Relaxed structures from a DFT study of Co substituting for Al at the coincidence interface of NiAl(110) with O-terminated α-quartz SiO2(0001)

They can include metastable forms and reference structures, such as a clean host or a free molecule. Learned potentials proposed many of the starting structures, and made any amorphous part.

A slab (Al91CoNi92O96Si40, net moment 4.1 μB), relaxed in r2SCAN with the first 54 atoms held:
320
Lattice="8.5906 0 0 0 20.2483 0 0 0 36.5" pbc="T T F"
Si 1.721 12.199 15.049
O 2.204 10.683 15.067
Si 1.805 7.101 15.336
Si 5.924 9.851 15.316
Si 1.688 17.089 15.341
Si 6.051 14.707 15.378
Si 6.151 19.43 15.353
Si 1.35 2.234 15.541
Si 5.831 4.633 15.468
O 5.475 0.411 16.125
O 1.165 8.38 16.137
O 6.087 8.532 16.229
O 5.422 11.062 16.289
O 6.557 13.489 16.318
O 2.344 15.921 16.283
O 1.01 3.581 16.354
O 2.326 6.003 16.386
O 5.229 15.69 16.383
O 0.728 17.831 16.438
O 6.41 18.176 16.367
O 6.87 3.853 16.504
Al 2.36 9.73 16.47
O 1.416 0.973 16.603
O 4.889 5.296 16.65
O 1.46 12.817 16.575
Al 8.49 4.444 17.481
Al 3.287 5 17.531
Al 5.874 12.322 17.498
Al 5.809 16.915 17.548
Al 3.006 16.685 17.829
Al 0.069 16.781 17.811
Al 0.117 0.612 17.944
Al 2.833 0.674 17.907
Al 5.644 0.659 17.853
Al 0.334 8.46 17.875
Al 0.188 12.48 17.932
Al 2.891 12.56 17.924
Ni 1.487 14.754 17.912
Al 5.774 8.43 17.958
Ni 4.417 14.513 18.017
Ni 7.367 14.653 18.017
Al 5.869 4.613 18.116
Ni 4.17 10.477 18.078
Ni 1.561 18.764 18.133
Ni 7.201 18.951 18.122
Ni 7.101 2.482 18.219
Ni 1.925 3.15 18.195
Ni 1.363 6.28 18.234
Ni 4.206 18.799 18.171
Ni 4.3 2.659 18.31
Ni 7.466 6.517 18.319
Ni 7.521 10.481 18.267
Ni 2.962 8.428 18.371
Ni 1.549 10.507 18.466
O 3.62 18.618 6.503
O 4.514 12.818 6.594
O 8.095 16.003 6.606
O 0.291 10.148 6.721
O 0.008 0.394 6.843
O 4.614 2.854 6.846
O 8.557 5.292 6.85
O 4.348 7.27 6.87
O 5.251 11.876 7.677
O 0.923 4.362 7.766
O 5.014 16.924 7.787
O 0.911 19.725 7.816
O 5.273 1.83 7.907
O 0.965 9.303 7.918
Si 7.527 16.323 8.05
Si 3.85 18.122 8.016
O 5.217 6.63 8.068
Si 4.05 12.87 8.143
Si 8.335 10.337 8.232
O 6.293 17.476 8.169
Si 8.288 0.369 8.429
Si 4.067 2.82 8.366
Si 8.297 5.201 8.44
Si 3.971 7.627 8.402
O 2.628 12.287 8.579
O 6.916 9.771 8.677
O 6.962 14.954 8.742
O 2.581 17.402 8.698
O 2.621 2.28 8.757
O 7.056 4.423 9.072
O 2.669 7.04 9.105
O 4.365 9.041 9.066
O 0.115 11.643 9.105
O 4.423 14.1 9.107
O 8.554 17.044 9.089
O 4.404 19.228 9.07
O 7.016 19.92 9.058
O 0.129 1.601 9.385
O 4.447 3.98 9.424
O 0.093 6.423 9.422
Si 5.734 9.574 9.749
Si 1.529 12.128 9.747
Si 5.807 14.618 9.796
Si 1.383 17.335 9.763
Si 5.695 19.638 9.929
Si 1.565 2.075 9.953
Si 5.846 4.387 10.13
Si 1.427 6.998 10.13
O 5.403 10.953 10.512
O 1.347 13.518 10.524
O 1.288 18.725 10.611
O 5.352 0.792 10.682
O 1.102 8.477 10.688
O 5.47 15.914 10.69
O 1.328 3.461 10.763
O 5.669 5.838 10.816
O 6.234 8.461 10.814
O 2.007 10.987 10.79
O 6.307 13.433 10.78
O 1.713 16.149 10.815
O 2.147 0.959 10.963
O 6 18.515 11.058
O 6.157 3.275 11.268
O 1.823 5.999 11.357
Si 1.655 9.666 11.635
Si 5.829 12.111 11.555
Si 1.589 14.736 11.551
Si 6.063 7.13 11.69
Si 5.788 17.074 11.746
Si 1.777 19.814 11.689
Si 5.725 1.824 11.849
Si 1.515 4.524 11.953
O 3.014 9.156 12.33
O 2.978 14.537 12.372
O 7.461 6.893 12.469
O 7.064 11.631 12.46
O 4.531 12.422 12.476
O 0.285 14.746 12.534
O 3.07 19.316 12.513
O 7.15 16.767 12.577
O 4.381 2.007 12.742
O 0.518 10.003 12.728
O 4.487 17.106 12.73
O 0.58 20.117 12.729
O 6.928 1.28 12.767
O 0.124 4.592 12.814
O 4.872 7.339 12.763
O 2.748 4.113 12.926
Si 3.886 13.626 13.338
Si 3.948 8.473 13.431
Si 8.174 15.881 13.443
Si 8.122 11.023 13.493
Si 3.876 18.369 13.533
Si 8.121 0.66 13.641
Si 8.047 5.869 13.561
Si 3.682 3.058 13.72
O 0.822 16.733 14.042
O 4.851 9.607 14.132
O 5.102 14.361 14.113
O 5.176 19.108 14.118
O 0.359 12.251 14.18
O 0.23 1.9 14.435
O 0.664 6.548 14.374
O 4.873 3.827 14.5
O 2.901 13.115 14.5
O 6.825 5.527 14.576
O 3.068 7.731 14.569
O 7.354 10.218 14.66
O 7.587 19.859 14.744
O 2.796 2.309 14.84
O 7.402 15.331 14.755
O 2.925 17.975 14.787
Ni 7.175 16.691 19.712
Ni 4.481 12.613 19.769
Ni 7.215 12.615 19.834
Ni 1.526 16.65 19.844
Ni 4.455 16.678 19.774
Ni 7.221 0.532 19.931
Al 0.12 14.62 19.901
Al 2.966 14.634 19.871
Al 5.851 14.643 19.899
Ni 1.516 0.438 19.989
Ni 4.361 0.494 19.997
Al 0.157 2.541 19.964
Ni 7.338 4.53 20.025
Ni 4.3 4.556 20.019
Al 5.812 6.528 20.04
Al 2.99 6.612 20.007
Ni 7.273 8.545 19.995
Al 5.838 10.587 19.982
Ni 1.552 12.592 20.02
Al 0.062 18.7 19.984
Al 5.8 18.744 19.99
Al 5.795 2.546 20.131
Ni 1.558 4.578 20.139
Ni 4.518 8.579 20.128
Al 2.92 18.692 20.058
Al 2.914 2.48 20.179
Al 0.157 6.569 20.218
Ni 1.479 8.591 20.245
Al 0.077 10.594 20.239
Al 3.06 10.556 20.169
Ni 1.546 14.634 21.883
Ni 7.242 14.638 21.919
Ni 4.419 14.654 21.896
Al 0.064 16.654 21.882
Al 2.98 16.655 21.892
Al 5.835 16.672 21.898
Al 0.076 0.475 22.008
Al 5.825 0.477 22.027
Ni 7.282 2.503 22.031
Al 0.081 12.636 22.018
Al 3.019 12.631 21.995
Al 5.821 12.632 21.959
Ni 1.485 18.681 22.01
Ni 4.408 18.682 22.003
Ni 7.243 18.701 22.007
Al 2.946 0.46 22.052
Ni 1.483 2.494 22.091
Ni 4.391 2.498 22.097
Al 0.105 4.527 22.116
Al 2.964 4.529 22.125
Al 5.829 4.521 22.074
Ni 4.408 6.539 22.054
Ni 7.232 6.524 22.095
Ni 1.588 6.557 22.137
Al 2.998 8.569 22.132
Al 5.865 8.561 22.104
Ni 1.571 10.608 22.138
Ni 4.456 10.595 22.111
Ni 7.204 10.619 22.111
Al 0.078 8.571 22.156
Al 0.103 14.64 23.949
Al 2.967 14.644 23.94
Ni 1.528 16.66 23.875
Ni 1.562 12.614 24.032
Al 5.826 14.653 23.962
Ni 4.409 16.683 23.956
Ni 7.24 16.662 23.963
Al 0.09 18.692 24.021
Al 2.944 18.699 24.003
Al 5.829 18.692 24.038
Ni 1.505 0.485 24.053
Ni 4.409 0.47 24.059
Ni 7.249 0.463 24.067
Al 0.083 2.511 24.105
Al 2.952 2.499 24.098
Al 5.842 2.487 24.106
Ni 4.417 4.5 24.135
Al 0.101 6.55 24.128
Al 2.997 6.543 24.147
Al 5.82 6.54 24.138
Ni 4.42 8.568 24.128
Ni 7.262 8.573 24.149
Al 0.096 10.602 24.1
Al 2.987 10.599 24.108
Al 5.837 10.607 24.127
Ni 4.419 12.623 24.092
Ni 7.222 12.632 24.055
Ni 1.528 4.542 24.154
Ni 7.252 4.532 24.157
Ni 1.538 8.576 24.163
Ni 4.352 14.681 25.943
Al 0.176 16.657 25.9
Al 2.916 16.673 25.915
Al 2.942 0.478 26.047
Al 0.1 12.631 26.001
Ni 1.546 14.619 25.98
Ni 7.292 14.669 25.975
Al 5.785 16.667 26.041
Ni 4.329 18.692 26.009
Al 5.83 0.406 26.118
Al 0.108 0.475 26.063
Ni 1.529 2.504 26.107
Ni 4.397 2.474 26.121
Ni 7.258 2.487 26.125
Al 2.974 4.516 26.149
Ni 1.567 6.562 26.128
Ni 7.242 6.554 26.133
Al 2.991 8.586 26.138
Al 5.82 8.585 26.14
Ni 1.528 10.598 26.108
Ni 4.408 10.611 26.091
Ni 7.266 10.614 26.108
Al 2.996 12.618 26.113
Ni 1.53 18.716 26.058
Ni 7.307 18.66 26.059
Al 0.105 4.547 26.185
Al 5.82 4.519 26.182
Ni 4.4 6.554 26.201
Al 0.102 8.55 26.186
Al 5.781 12.701 26.202
Ni 7.399 16.665 27.779
Ni 7.356 12.634 27.943
Ni 1.48 12.654 27.935
Ni 4.206 16.598 27.894
Ni 1.559 16.667 27.936
Ni 1.548 0.45 27.994
Ni 4.318 0.486 28.018
Ni 7.325 0.473 28.024
Ni 5.836 14.706 27.954
Ni 5.768 18.566 27.992
Ni 1.566 4.484 28.07
Ni 0.115 6.474 28.104
Ni 1.573 8.639 28.09
Ni 4.389 8.669 28.074
Ni 7.238 8.662 28.09
Al 0.085 14.636 28.116
Al 2.998 14.579 28.073
Al 5.823 2.449 28.162
Al 0.121 2.474 28.228
Al 2.957 2.493 28.237
Ni 7.253 4.481 28.153
Ni 4.365 4.575 28.167
Al 5.907 6.649 28.225
Al 0.115 10.664 28.222
Al 2.957 10.681 28.165
Al 5.846 10.662 28.156
Al 0.085 18.707 28.169
Al 3.022 18.679 28.163
Al 2.879 6.586 28.27
Al 5.873 16.674 29.522
Al 5.82 20.077 29.688
Al 0.1 8 29.789
Co 8.525 16.635 29.762
Al 5.827 4.538 29.996

A slab (Al91CoNi92O96Si40, net moment 4.1 μB), relaxed in r2SCAN with the first 54 atoms held:
320
Lattice="8.5906 0 0 0 20.2483 0 0 0 36.5" pbc="T T F"
Si 1.721 12.199 15.049
O 2.204 10.683 15.067
Si 1.805 7.101 15.336
Si 5.924 9.851 15.316
Si 1.688 17.089 15.341
Si 6.051 14.707 15.378
Si 6.151 19.43 15.353
Si 1.35 2.234 15.541
Si 5.831 4.633 15.468
O 5.475 0.411 16.125
O 1.165 8.38 16.137
O 6.087 8.532 16.229
O 5.422 11.062 16.289
O 6.557 13.489 16.318
O 2.344 15.921 16.283
O 1.01 3.581 16.354
O 2.326 6.003 16.386
O 5.229 15.69 16.383
O 0.728 17.831 16.438
O 6.41 18.176 16.367
O 6.87 3.853 16.504
Al 2.36 9.73 16.47
O 1.416 0.973 16.603
O 4.889 5.296 16.65
O 1.46 12.817 16.575
Al 8.49 4.444 17.481
Al 3.287 5 17.531
Al 5.874 12.322 17.498
Al 5.809 16.915 17.548
Al 3.006 16.685 17.829
Al 0.069 16.781 17.811
Al 0.117 0.612 17.944
Al 2.833 0.674 17.907
Al 5.644 0.659 17.853
Al 0.334 8.46 17.875
Al 0.188 12.48 17.932
Al 2.891 12.56 17.924
Ni 1.487 14.754 17.912
Al 5.774 8.43 17.958
Ni 4.417 14.513 18.017
Ni 7.367 14.653 18.017
Al 5.869 4.613 18.116
Ni 4.17 10.477 18.078
Ni 1.561 18.764 18.133
Ni 7.201 18.951 18.122
Ni 7.101 2.482 18.219
Ni 1.925 3.15 18.195
Ni 1.363 6.28 18.234
Ni 4.206 18.799 18.171
Ni 4.3 2.659 18.31
Ni 7.466 6.517 18.319
Ni 7.521 10.481 18.267
Ni 2.962 8.428 18.371
Ni 1.549 10.507 18.466
O 3.621 18.62 6.503
O 4.515 12.817 6.594
O 8.094 16.003 6.605
O 0.291 10.147 6.721
O 0.008 0.396 6.843
O 4.613 2.853 6.846
O 8.556 5.293 6.849
O 4.347 7.271 6.87
O 5.252 11.876 7.678
O 0.921 4.363 7.764
O 5.014 16.924 7.787
O 0.911 19.726 7.816
O 5.272 1.829 7.908
O 0.965 9.303 7.919
Si 7.527 16.323 8.049
Si 3.85 18.122 8.016
O 5.217 6.63 8.068
Si 4.05 12.869 8.143
Si 8.335 10.336 8.232
O 6.293 17.476 8.169
Si 8.287 0.37 8.429
Si 4.066 2.82 8.366
Si 8.296 5.201 8.44
Si 3.971 7.627 8.402
O 2.628 12.287 8.579
O 6.916 9.77 8.678
O 6.962 14.955 8.742
O 2.58 17.402 8.697
O 2.62 2.28 8.757
O 7.056 4.423 9.071
O 2.669 7.04 9.105
O 4.365 9.041 9.066
O 0.115 11.643 9.105
O 4.423 14.099 9.107
O 8.554 17.044 9.089
O 4.404 19.228 9.071
O 7.015 19.92 9.057
O 0.128 1.601 9.385
O 4.447 3.98 9.424
O 0.092 6.423 9.422
Si 5.734 9.574 9.749
Si 1.529 12.128 9.747
Si 5.807 14.618 9.796
Si 1.383 17.335 9.762
Si 5.695 19.639 9.929
Si 1.565 2.075 9.953
Si 5.845 4.387 10.13
Si 1.427 6.998 10.13
O 5.404 10.954 10.512
O 1.347 13.517 10.525
O 1.288 18.724 10.611
O 5.352 0.792 10.683
O 1.101 8.477 10.688
O 5.47 15.913 10.69
O 1.328 3.461 10.763
O 5.668 5.838 10.815
O 6.233 8.461 10.814
O 2.007 10.986 10.79
O 6.307 13.433 10.78
O 1.713 16.149 10.814
O 2.147 0.958 10.962
O 6 18.515 11.057
O 6.157 3.275 11.268
O 1.823 5.999 11.357
Si 1.655 9.666 11.636
Si 5.829 12.112 11.555
Si 1.588 14.736 11.551
Si 6.063 7.13 11.69
Si 5.788 17.075 11.746
Si 1.777 19.814 11.688
Si 5.725 1.824 11.849
Si 1.515 4.524 11.954
O 3.014 9.156 12.33
O 2.977 14.538 12.372
O 7.461 6.893 12.469
O 7.064 11.631 12.461
O 4.531 12.422 12.475
O 0.285 14.747 12.534
O 3.069 19.316 12.513
O 7.15 16.768 12.578
O 4.381 2.007 12.742
O 0.517 10.004 12.728
O 4.487 17.107 12.729
O 0.579 20.117 12.728
O 6.928 1.281 12.768
O 0.124 4.592 12.815
O 4.872 7.338 12.764
O 2.748 4.113 12.927
Si 3.886 13.626 13.338
Si 3.948 8.472 13.431
Si 8.174 15.882 13.443
Si 8.121 11.024 13.493
Si 3.876 18.369 13.533
Si 8.121 0.661 13.641
Si 8.047 5.869 13.562
Si 3.682 3.058 13.72
O 0.822 16.733 14.042
O 4.851 9.607 14.132
O 5.101 14.361 14.113
O 5.176 19.108 14.118
O 0.358 12.251 14.18
O 0.23 1.899 14.435
O 0.664 6.549 14.374
O 4.874 3.826 14.5
O 2.901 13.115 14.499
O 6.825 5.527 14.576
O 3.068 7.731 14.57
O 7.354 10.218 14.66
O 7.587 19.859 14.744
O 2.796 2.309 14.84
O 7.402 15.331 14.755
O 2.925 17.975 14.787
Ni 7.175 16.691 19.713
Ni 4.482 12.613 19.771
Ni 7.214 12.613 19.832
Ni 1.525 16.648 19.845
Ni 4.455 16.678 19.776
Ni 7.221 0.533 19.928
Al 0.118 14.619 19.903
Al 2.968 14.634 19.872
Al 5.851 14.643 19.901
Ni 1.516 0.437 19.988
Ni 4.359 0.493 19.993
Al 0.157 2.541 19.964
Ni 7.338 4.53 20.026
Ni 4.3 4.556 20.02
Al 5.811 6.528 20.039
Al 2.989 6.612 20.007
Ni 7.273 8.546 19.995
Al 5.837 10.587 19.983
Ni 1.553 12.592 20.021
Al 0.062 18.698 19.984
Al 5.801 18.743 19.989
Al 5.795 2.546 20.132
Ni 1.557 4.577 20.139
Ni 4.518 8.58 20.128
Al 2.919 18.69 20.055
Al 2.913 2.48 20.178
Al 0.157 6.57 20.218
Ni 1.48 8.593 20.245
Al 0.078 10.594 20.239
Al 3.06 10.558 20.17
Ni 1.547 14.633 21.882
Ni 7.236 14.638 21.926
Ni 4.423 14.654 21.902
Al 0.062 16.653 21.888
Al 2.981 16.653 21.892
Al 5.836 16.671 21.903
Al 0.076 0.474 22.004
Al 2.945 0.46 22.049
Al 5.822 0.477 22.021
Ni 7.281 2.498 22.034
Al 0.079 12.636 22.018
Al 3.02 12.631 21.998
Al 5.822 12.632 21.965
Ni 1.486 18.677 22.01
Ni 4.404 18.682 21.994
Ni 7.244 18.697 22.007
Ni 1.483 2.494 22.09
Ni 4.388 2.502 22.096
Al 0.104 4.527 22.117
Al 2.962 4.53 22.125
Al 5.83 4.521 22.074
Ni 4.407 6.537 22.051
Ni 7.232 6.525 22.095
Ni 1.588 6.56 22.138
Al 2.999 8.57 22.132
Al 5.864 8.561 22.103
Ni 1.572 10.61 22.14
Ni 4.456 10.595 22.112
Ni 7.204 10.617 22.11
Al 0.079 8.572 22.156
Al 0.1 14.641 23.941
Al 2.977 14.644 23.936
Ni 1.536 16.66 23.88
Ni 1.561 12.612 24.033
Al 5.825 14.654 23.986
Ni 4.407 16.686 23.957
Ni 7.231 16.668 23.981
Al 0.093 18.695 24.016
Al 2.946 18.702 24.001
Al 5.822 18.694 24.026
Ni 1.507 0.488 24.051
Ni 4.406 0.474 24.052
Ni 7.247 0.468 24.054
Al 0.084 2.512 24.105
Al 2.95 2.501 24.097
Al 5.841 2.49 24.103
Ni 4.415 4.501 24.136
Al 0.102 6.55 24.127
Al 2.997 6.543 24.146
Al 5.819 6.538 24.137
Ni 4.422 8.566 24.127
Ni 7.259 8.571 24.144
Al 0.095 10.604 24.101
Al 2.99 10.598 24.111
Al 5.837 10.608 24.128
Ni 4.421 12.621 24.102
Ni 7.224 12.63 24.059
Ni 1.526 4.543 24.154
Ni 7.253 4.532 24.159
Ni 1.539 8.578 24.163
Ni 1.562 14.626 25.931
Al 0.18 16.661 25.894
Al 2.916 16.683 25.927
Al 2.944 0.477 26.047
Al 0.1 12.64 26.012
Ni 4.329 14.677 25.97
Ni 7.31 14.683 25.986
Ni 4.339 18.693 26.004
Ni 7.291 18.663 26.02
Al 5.83 0.41 26.107
Al 0.103 0.474 26.057
Ni 1.527 2.5 26.108
Ni 4.396 2.474 26.116
Ni 7.257 2.488 26.124
Al 2.973 4.513 26.149
Ni 7.243 6.55 26.131
Ni 1.566 6.558 26.127
Al 2.993 8.582 26.138
Al 5.822 8.581 26.138
Ni 1.528 10.587 26.102
Ni 4.417 10.614 26.102
Ni 7.262 10.613 26.103
Al 2.996 12.612 26.123
Al 5.777 16.66 26.069
Ni 1.531 18.717 26.055
Al 0.105 4.544 26.187
Al 5.819 4.518 26.182
Ni 4.399 6.551 26.198
Al 0.1 8.548 26.179
Al 5.79 12.712 26.219
Ni 7.448 16.66 27.792
Ni 1.477 12.603 27.934
Ni 5.876 14.746 27.947
Ni 4.172 16.57 27.918
Ni 1.544 0.444 27.99
Ni 4.333 0.474 28.012
Ni 7.307 0.478 28.022
Ni 7.37 12.635 27.969
Co 0.16 14.588 27.99
Ni 1.493 16.703 27.96
Ni 5.789 18.535 27.97
Ni 1.568 4.474 28.071
Ni 0.114 6.46 28.102
Ni 1.567 8.615 28.087
Ni 7.241 8.645 28.087
Ni 4.394 8.66 28.073
Al 2.888 14.602 28.083
Al 0.054 18.728 28.131
Al 5.817 2.445 28.163
Al 0.118 2.467 28.228
Al 2.96 2.48 28.234
Ni 7.25 4.473 28.155
Ni 4.364 4.565 28.166
Al 5.905 6.639 28.222
Al 0.108 10.636 28.221
Al 2.951 10.653 28.165
Al 5.858 10.653 28.162
Al 3.026 18.677 28.153
Al 2.883 6.575 28.269
Al 5.861 16.702 29.527
Al 5.821 20.016 29.683
Al 0.095 7.978 29.793
Al 8.551 16.168 29.805
Al 5.824 4.535 29.998

A slab (Al91CoNi92O96Si40, net moment 4.5 μB), relaxed in r2SCAN with the first 54 atoms held:
320
Lattice="8.5906 0 0 0 20.2483 0 0 0 36.5" pbc="T T F"
Si 1.721 12.199 15.049
O 2.204 10.683 15.067
Si 1.805 7.101 15.336
Si 5.924 9.851 15.316
Si 1.688 17.089 15.341
Si 6.051 14.707 15.378
Si 6.151 19.43 15.353
Si 1.35 2.234 15.541
Si 5.831 4.633 15.468
O 5.475 0.411 16.125
O 1.165 8.38 16.137
O 6.087 8.532 16.229
O 5.422 11.062 16.289
O 6.557 13.489 16.318
O 2.344 15.921 16.283
O 1.01 3.581 16.354
O 2.326 6.003 16.386
O 5.229 15.69 16.383
O 0.728 17.831 16.438
O 6.41 18.176 16.367
O 6.87 3.853 16.504
Al 2.36 9.73 16.47
O 1.416 0.973 16.603
O 4.889 5.296 16.65
O 1.46 12.817 16.575
Al 8.49 4.444 17.481
Al 3.287 5 17.531
Al 5.874 12.322 17.498
Al 5.809 16.915 17.548
Al 3.006 16.685 17.829
Al 0.069 16.781 17.811
Al 0.117 0.612 17.944
Al 2.833 0.674 17.907
Al 5.644 0.659 17.853
Al 0.334 8.46 17.875
Al 0.188 12.48 17.932
Al 2.891 12.56 17.924
Ni 1.487 14.754 17.912
Al 5.774 8.43 17.958
Ni 4.417 14.513 18.017
Ni 7.367 14.653 18.017
Al 5.869 4.613 18.116
Ni 4.17 10.477 18.078
Ni 1.561 18.764 18.133
Ni 7.201 18.951 18.122
Ni 7.101 2.482 18.219
Ni 1.925 3.15 18.195
Ni 1.363 6.28 18.234
Ni 4.206 18.799 18.171
Ni 4.3 2.659 18.31
Ni 7.466 6.517 18.319
Ni 7.521 10.481 18.267
Ni 2.962 8.428 18.371
Ni 1.549 10.507 18.466
O 3.618 18.617 6.502
O 4.515 12.816 6.594
O 8.096 16.002 6.607
O 0.291 10.148 6.721
O 0.009 0.394 6.843
O 4.614 2.854 6.846
O 8.558 5.292 6.85
O 4.348 7.27 6.87
O 5.252 11.876 7.678
O 0.923 4.362 7.766
O 5.017 16.926 7.783
O 0.911 19.724 7.816
O 5.273 1.831 7.907
O 0.966 9.303 7.918
Si 3.851 18.122 8.016
O 5.218 6.63 8.068
Si 4.051 12.868 8.143
Si 7.528 16.322 8.05
Si 8.336 10.337 8.232
O 6.295 17.476 8.17
Si 8.288 0.37 8.429
Si 4.067 2.821 8.366
Si 8.297 5.2 8.441
Si 3.971 7.627 8.402
O 2.629 12.286 8.58
O 6.917 9.77 8.678
O 6.963 14.954 8.744
O 2.583 17.401 8.7
O 2.622 2.279 8.758
O 7.057 4.423 9.072
O 2.669 7.04 9.105
O 4.366 9.041 9.066
O 0.115 11.643 9.105
O 4.424 14.099 9.107
O 8.555 17.043 9.089
O 4.405 19.229 9.069
O 7.017 19.921 9.059
O 0.129 1.601 9.384
O 4.448 3.981 9.424
O 0.093 6.423 9.422
Si 5.735 9.574 9.749
Si 1.529 12.128 9.747
Si 5.807 14.618 9.796
Si 1.384 17.335 9.763
Si 5.695 19.639 9.929
Si 1.565 2.075 9.953
Si 5.846 4.387 10.13
Si 1.427 6.998 10.13
O 5.404 10.954 10.511
O 1.347 13.519 10.524
O 1.289 18.725 10.61
O 5.352 0.792 10.683
O 1.102 8.477 10.688
O 5.468 15.914 10.689
O 1.328 3.462 10.762
O 5.67 5.839 10.815
O 6.234 8.462 10.814
O 2.006 10.987 10.791
O 6.306 13.434 10.783
O 1.714 16.15 10.816
O 2.147 0.96 10.963
O 6 18.515 11.057
O 6.157 3.275 11.268
O 1.823 6 11.357
Si 1.655 9.666 11.636
Si 5.829 12.111 11.556
Si 1.589 14.736 11.551
Si 6.063 7.13 11.69
Si 5.788 17.074 11.746
Si 1.777 19.814 11.688
Si 5.725 1.824 11.849
Si 1.515 4.524 11.954
O 3.014 9.156 12.329
O 2.978 14.535 12.371
O 7.461 6.894 12.469
O 7.065 11.63 12.459
O 4.532 12.42 12.477
O 0.286 14.746 12.535
O 3.07 19.316 12.513
O 7.15 16.766 12.576
O 4.381 2.007 12.743
O 0.518 10.002 12.729
O 4.487 17.106 12.729
O 0.579 20.116 12.729
O 6.928 1.28 12.767
O 0.124 4.592 12.814
O 4.872 7.338 12.763
O 2.748 4.113 12.926
Si 3.886 13.625 13.338
Si 3.948 8.472 13.431
Si 8.174 15.881 13.443
Si 8.122 11.023 13.493
Si 3.876 18.369 13.533
Si 8.121 0.66 13.641
Si 8.047 5.869 13.562
Si 3.682 3.058 13.72
O 0.822 16.733 14.042
O 4.851 9.607 14.132
O 5.101 14.36 14.114
O 5.176 19.107 14.118
O 0.359 12.251 14.18
O 0.231 1.899 14.434
O 0.664 6.548 14.374
O 4.874 3.826 14.5
O 2.901 13.115 14.5
O 6.825 5.527 14.576
O 3.068 7.731 14.569
O 7.354 10.219 14.66
O 7.587 19.859 14.744
O 2.796 2.309 14.84
O 7.402 15.331 14.754
O 2.925 17.974 14.787
Ni 7.178 16.691 19.724
Ni 4.483 12.613 19.765
Ni 7.212 12.615 19.825
Ni 1.523 16.649 19.845
Ni 4.457 16.679 19.777
Ni 7.221 0.533 19.927
Al 0.119 14.621 19.904
Al 2.967 14.636 19.872
Al 5.85 14.646 19.903
Ni 1.517 0.438 19.989
Ni 4.359 0.493 19.992
Al 0.158 2.54 19.962
Ni 7.338 4.529 20.026
Ni 4.3 4.556 20.017
Al 5.812 6.529 20.039
Al 2.989 6.612 20.008
Ni 7.273 8.547 19.996
Al 5.837 10.588 19.98
Ni 1.553 12.593 20.019
Al 0.063 18.699 19.988
Al 5.8 18.742 19.994
Al 5.795 2.545 20.131
Ni 1.558 4.578 20.139
Ni 4.518 8.579 20.127
Al 2.92 18.69 20.057
Al 2.914 2.48 20.178
Al 0.157 6.57 20.217
Ni 1.478 8.593 20.244
Al 0.077 10.596 20.237
Al 3.061 10.558 20.167
Ni 1.548 14.635 21.886
Ni 7.24 14.646 21.922
Ni 4.417 14.657 21.901
Al 0.069 16.655 21.901
Al 2.983 16.654 21.893
Al 5.83 16.674 21.924
Al 0.078 0.473 22.004
Al 5.824 0.475 22.022
Ni 7.283 2.499 22.03
Al 0.079 12.64 22.012
Al 3.021 12.635 21.991
Al 5.821 12.636 21.953
Ni 1.493 18.678 22.017
Ni 4.399 18.682 22.002
Ni 7.246 18.694 22.011
Al 2.945 0.459 22.05
Ni 1.484 2.497 22.086
Ni 4.389 2.498 22.095
Al 0.105 4.528 22.115
Al 2.964 4.532 22.124
Al 5.829 4.521 22.072
Ni 4.409 6.54 22.053
Ni 7.232 6.524 22.094
Ni 1.587 6.559 22.138
Al 2.998 8.57 22.13
Al 5.865 8.562 22.102
Ni 1.572 10.611 22.132
Ni 4.456 10.597 22.106
Ni 7.203 10.621 22.108
Al 0.078 8.573 22.154
Al 0.107 14.642 23.945
Al 2.968 14.656 23.949
Ni 1.542 16.66 23.881
Ni 1.513 0.492 24.049
Ni 7.252 0.473 24.049
Ni 1.568 12.614 24.019
Ni 7.219 12.632 24.041
Al 5.821 14.659 23.963
Ni 4.392 16.685 23.987
Ni 7.244 16.671 24.008
Al 0.098 18.699 24.022
Al 2.942 18.688 24.019
Al 5.824 18.694 24.028
Ni 4.4 0.472 24.051
Al 0.087 2.513 24.102
Al 2.953 2.506 24.095
Al 5.84 2.49 24.098
Ni 4.418 4.505 24.133
Al 2.998 6.547 24.145
Al 5.821 6.542 24.137
Al 0.101 6.553 24.128
Ni 4.422 8.57 24.125
Ni 7.261 8.578 24.147
Al 0.097 10.607 24.094
Al 2.987 10.598 24.102
Al 5.836 10.611 24.122
Ni 4.416 12.624 24.083
Ni 1.527 4.545 24.153
Ni 7.253 4.533 24.157
Ni 1.536 8.58 24.161
Ni 7.297 14.687 25.947
Al 0.223 16.663 25.919
Al 0.102 12.641 25.987
Ni 1.561 14.62 25.973
Ni 4.338 14.685 25.952
Co 2.907 16.682 25.969
Ni 4.331 18.705 25.998
Ni 7.3 18.651 26.022
Al 5.831 0.406 26.099
Al 0.108 0.476 26.056
Al 2.952 0.494 26.052
Ni 1.529 2.512 26.105
Ni 4.405 2.486 26.113
Ni 7.256 2.492 26.114
Al 2.976 4.52 26.147
Ni 1.567 6.567 26.127
Ni 7.243 6.559 26.131
Al 2.991 8.591 26.133
Al 5.821 8.587 26.136
Ni 1.525 10.596 26.099
Ni 4.412 10.613 26.084
Ni 7.263 10.623 26.101
Al 2.997 12.611 26.105
Al 5.765 16.667 26.079
Ni 1.547 18.721 26.073
Al 5.822 4.528 26.181
Al 0.104 4.553 26.185
Ni 4.398 6.559 26.199
Al 0.1 8.553 26.182
Al 5.778 12.722 26.196
Ni 7.457 16.668 27.816
Ni 1.484 12.642 27.921
Ni 7.349 12.624 27.935
Ni 5.859 14.763 27.933
Ni 4.167 16.595 27.935
Ni 1.556 0.472 27.987
Ni 4.359 0.486 28.021
Ni 7.291 0.5 28.017
Ni 1.493 16.692 28.036
Ni 5.778 18.534 27.954
Ni 1.569 4.488 28.067
Ni 0.115 6.478 28.103
Ni 1.573 8.639 28.085
Ni 4.388 8.671 28.069
Ni 7.237 8.666 28.087
Al 5.841 10.662 28.149
Al 0.08 14.599 28.053
Al 2.983 14.569 28.067
Al 3.028 18.7 28.148
Al 0.068 18.775 28.101
Al 0.118 2.481 28.221
Al 2.969 2.494 28.233
Al 5.821 2.465 28.161
Ni 7.253 4.488 28.155
Ni 4.365 4.581 28.165
Al 5.908 6.655 28.221
Al 0.114 10.662 28.214
Al 2.956 10.682 28.161
Al 2.88 6.59 28.268
Al 5.862 16.711 29.542
Al 5.85 19.984 29.694
Al 0.099 8.006 29.786
Al 8.557 16.671 29.931
Al 5.825 4.552 29.996
